Computed values

Crystal	Case	Functional	Remark	Share of the named motion in the band [%]
a-SiO₂ terminated by OH at an areal density of 4.1 nm⁻²	band of the Si-O stretch of O bonded to Hf and Si (mixed with the antisymmetric Hf-O stretch of O bonded to Hf and Si; the 2nd highest in wavenumber of 3 such; one mode per cell) at the reacting site after the step O-H* + (O)2HfCl2* → (O)3HfCl* + HCl (earlier: HfCl4 binds at O-H and loses Cl as HCl, then the grafted group loses Cl as HCl to another O-H), slab model with a cell area of 1.5 nm²	r2SCAN+rVV10	one small patch, and a learned potential made the glass; the product may have lower forms	74
pristine Mo(110)	band of the symmetric stretch of H bonded to B and Mo (mixed with the antisymmetric stretch of H bonded to B and Mo; the highest in wavenumber of 3 such; one mode per cell) at the reacting site after the step BH3 → BH2* + H*, slab model with a cell area of 1.1 nm²	r2SCAN+rVV10	the product may have lower forms	64